crystal	space group	case	method	remark	result
clean (111) surface of platinum	-	one impact of a neutral 6.8 eV Xe atom, impact at 45° to the surface normal on a slab at 0 K, incoming line at perpendicular distances of 1.09 and 1.00 Å from two uppermost Pt atoms, depth positive below the highest host atom and negative above	r2SCAN molecular dynamics	one trajectory, not a mean	E$_{k}$(projectile) at t = 118.5 fs 2.99 eV; E$_{k}$(projectile) at t = 142 fs 3.03 eV; E$_{k}$(projectile) at t = 200 fs 3.67 eV; E$_{k}$(projectile) at t = 227.9 fs 3.72 eV; E$_{k}$(projectile) at t = 255.7 fs 3.71 eV; E$_{k}$(projectile) at t = 311.6 fs 3.64 eV
single Rh atom adsorbed on W(110)	-	-	DFT (PBEsol)	the same calculation in r2SCAN+rVV10 missed its lab check on metal adatoms	energy of adsorption from the free atom (negative for stable adsorption) -7.173 eV
In-Ga-Zn oxide (amorphous, 1:3:2 metal atomic ratio)	-	O atom (bonded to 2 In and 1 Ga at 1.81 to 2.17 Å), defect-free quenched configuration #4	DFT (r2SCAN)	such values missed their lab check; a learned potential made the glass	¹⁷O quadrupolar coupling constant C_Q 4.66 MHz; asymmetry parameter η of the electric field gradient tensor 0.46
gas-phase dissociative electron attachment e⁻ + HfMeCl3 → HfCl3⁻ + CH3	-	-	PBE0-D3(BJ)//ωB97X-D3(BJ)	not checked against measurements	thermodynamic threshold energy at 0 K 2.12 eV
gas-phase ion-pair formation e⁻ + Ti(CF3)(OMe)3 → Ti(CF3)(OMe)2⁺ (rearranged) + OCH3⁻ + e⁻	-	-	PBE0-D3(BJ)//ωB97X-D3(BJ)	not checked against measurements	thermodynamic threshold energy at 0 K 8.73 eV
SiO2	-	recoiling O atom, α-quartz structure, bonded to 2 Si, 180-atom cell at 0 K, kicked along [-0.37 -0.63 1 -0.83], 23° from pointing at a bonded neighbour, on a line that passes 0.6 Å from the Si atom 1.5 Å ahead, one trajectory after a recoil of 35.7 eV	r2SCAN molecular dynamics	-	primary knock-on atom (PKA) kinetic energy E$_{k}$ at a simulation time of 313.09 fs 0.14 eV
propene adsorbed on bare Cu(111)	-	molecular adsorption, coverage 1.14 nm⁻²	r2SCAN+rVV10 in VASP	this method missed its lab check	E$_{ads}$ (negative for stable adsorption) -0.65 eV
gas-phase insertion NbH3Cp2 + SiH2 → NbH2(SiH3)Cp2	-	-	ωB97X-D3(BJ)	-	entropy of reaction at 298 K and 1 bar -166.4 J/(mol K); ΣZPE(products) − ΣZPE(reactants) 18.8 kJ/mol
wurtzite GaN	P63mc	F on N's site next to interstitial H, in its lowest form at each charge	DFT (r2SCAN)	not checked against measurements	relaxation volume of the defect with charge +1, electron chemical potential at the VBM 9.2 Å³; Ω$_{rel}$ for q = +1 with E$_{F}$ at the conduction-band minimum 14.9 Å³; strain derivative of the defect formation energy, dE_f/dε, for biaxial tension in the (001) plane, q = +1, E$_{F}$ at the VBM -185 meV/%; strain derivative of the defect formation energy for uniaxial stress along [100] (tensile strain positive), charge state +1, E$_{F}$ at the VBM, minimum over defect orientations -101 meV/%; max. dE_f/dε over orientations (uniaxial stress ∥ [100], tensile ε > 0, q = +1, E$_{F}$ = E$_{VBM}$) -5 meV/%
Ru(0001), with a quarter layer of O in hcp hollows (2×2)	-	Cl atom (bonded to Al; one of 2 alike) of intact adsorbed AlCl3, coverage 0.99 per nm²	r2SCAN on r2SCAN+rVV10 geometries	-	atoms-in-molecules (AIM) charge on Cl in the ground state -0.80 e; Bader charge of Cl with the core hole (hole charge included) 0.00 e; Bader electrons gained by the adsorbate upon core-hole creation (overestimates the charge transfer) 0.26; peak-to-peak variation of the initial-state chlorine 2p3/2 shift among like atoms 0.12 eV
CH$_{3}$CH$_{2}$CH$_{3}$(ads) → CH$_{3}$CH$_{2}$CH$_{2}$(ads) + H(ads) on the Ni(111) surface	-	-	rev-vdW-DF2	-	d$_{TS}$(C-H), breaking bond 1.61 Å; abs(ν$_{imag}$) at the TS, rigid slab 853 cm⁻¹; Bader charge on the adsorbate in the transition state (net) -0.11 e; ZPE(TS) − ZPE(reactant state) -0.16 eV
amorphous GaZnO_x (Ga/Zn = 1/5)	-	O atom (bonded to 1 Ga and 2 Zn; 3.91 Å from the defect) at an O vacancy (charge +2; the missing O was bonded to 1 Ga and 2 Zn; nearest metals Zn at 2.0 Å, Ga at 2.0 Å, Zn at 2.5 Å, Zn at 3.2 Å and Ga at 3.2 Å)	LAK on r2SCAN geometries	such values missed their lab check; a learned potential made the glass	¹⁷O quadrupolar coupling constant C_Q 3.63 MHz
dititanium nitride	P4$_{2}$/mnm, No. 136	Co diffusion by exchange with a vacancy, Ti-site substitutional–vacancy pair, vacancy also on the Ti site	RPBE on r2SCAN geometries	the same calculation in r2SCAN missed its lab check	activation energy of diffusion at a fixed vacancy concentration 1.71 eV
beta-gallium oxide	C2/m, No. 12	$\mathrm{In_{Ga}}$ defect, 4i Wyckoff site, 6 O neighbours, mean distance 2.00 Å	DFT (r2SCAN)	this charge state isn't settled	r$_{min}$(In–O), charge state q = +1 2.07 Å; off-center displacement of In (charge state +1) 0.07 Å
In-Ga-Zn oxide (amorphous, 3:2:1 metal atomic ratio)	-	Ga atom (bonded to 4 O; 3.25 Å from the defect) at an O vacancy holding one H (charge -1; as H on metal; the missing O was bonded to 2 In and 1 Zn; nearest metals In at 2.0 Å, Zn at 2.3 Å, In at 2.5 Å, Ga at 2.8 Å and Ga at 3.4 Å)	DFT (r2SCAN)	such values missed their lab check; a learned potential made the glass; it may ionize in a larger cell; metals trap two of the electrons, and in HSE06 such forms are almost never as stable as charge +1	C_Q (e²qQ/h) of ⁷¹Ga -10.9 MHz; asymmetry parameter η of the electric field gradient tensor 0.80
amorphous InGaZnO$_{4}$	-	Zn atom (bonded to 4 O; 2.86 Å from the defect) at interstitial H (charge -1; as a hydroxyl; nearest metals In at 2.5 Å, In at 2.5 Å, In at 2.6 Å, Zn at 2.9 Å and Ga at 3.1 Å)	DFT (r2SCAN)	such values missed their lab check; a learned potential made the glass; metals trap two of the electrons, and in HSE06 such forms are almost never as stable as charge +1; includes a lasting rearrangement of the glass	⁶⁷Zn NQCC (C_Q) 25.5 MHz; asymmetry parameter η of the electric field gradient tensor 0.85